Q: What does r2SCAN+U give for Pb2FeReO6 (lead iron rhenium oxide) in Imma, no. 74?
A: The formation energy per atom is -1.5 eV/atom.

Q: What does DFT (r2SCAN) give for Mn7As8 (manganese arsenide) in P-3m1, no. 164?
A: The formation energy per atom is -0.4 eV/atom.

Task: estimate the r2SCAN+U result for RbMn2F8 in P2/m.
Answer: formation energy per atom -2.8 eV/atom

Task: estimate the r2SCAN+U result for SrMn4O5 (strontium manganese oxide) in P-1, no. 2.
Answer: formation energy per atom -2.1 eV/atom

Q: What does HSE06+D3 give for HfSeS2 in P21/m, no. 11?
A: The formation energy per atom is -1.3 eV/atom.

Task: estimate the hybrid DFT (HSE06) result for Lu2TeO6 in Aea2.
Answer: formation energy per atom -2.5 eV/atom

Task: estimate the DFT (r2SCAN) result for CaLa3V4O12 (calcium lanthanum vanadium oxide) in Pm, no. 6.
Answer: formation energy per atom -3.2 eV/atom

Q: What does r2SCAN+rVV10 give for LaAuSb in P63/mmc?
A: The formation energy per atom is -1.1 eV/atom.

Task: estimate the r2SCAN+rVV10 result for dolerophanite (copper oxysulfate).
Answer: formation energy per atom -1.1 eV/atom
When it is measured, the formation enthalpy is -223.8 kcal/mol (single crystal, 298 K).

Task: estimate the DFT (r2SCAN) result for NiV2S4 in Fd-3m.
Answer: formation energy per atom -1.0 eV/atom

Task: estimate the DFT (r2SCAN) result for K2RuSbO6 in R-3, no. 148.
Answer: formation energy per atom -1.6 eV/atom

Q: What does r2SCAN+rVV10 give for ZnInAlTe4 in I-4?
A: The formation energy per atom is -0.5 eV/atom.

Task: estimate the r2SCAN+U result for Fe2O2Cl in C2/m, no. 12.
Answer: formation energy per atom -1.4 eV/atom

Q: What does r2SCAN+U give for CuZnMnO4 (copper zinc manganese oxide) in Imma, no. 74?
A: The formation energy per atom is -1.5 eV/atom.

Q: What does DFT (r2SCAN) give for LuHfTaB6 (lutetium hafnium tantalum boride) in P-6m2, no. 187?
A: The formation energy per atom is -0.9 eV/atom.

Q: What does PBE+U give for LiFe2OF5 in Cm, no. 8?
A: The formation energy per atom is -2.5 eV/atom.